Calculated properties

According to r²SCAN on r²SCAN+rVV10 geometries, a surface O atom (bonded to Si, and to Hf of the adsorbate; 0.7 Å below the adsorbate-free surface's top heavy atom; one of 2 alike) beside the adsorbed product of the step O-H* + O-Hf(MeCp)2(OMe)* → (O)2Hf(MeCp)2* + MeOH (earlier: Hf(MeCp)2Me(OMe) binds at O-H and loses Me as CH4) on a-SiO2 functionalized with OH at 4.1 groups/nm² (coverage 0.69 per nm²) (remark: one small patch, and a learned potential made the glass; the surface is metastable, as it has a lower form; the product may have lower forms) has a ground-state Bader charge of O of -1.48 e and a final-state Bader charge of O, including the core-hole charge of -0.84 e.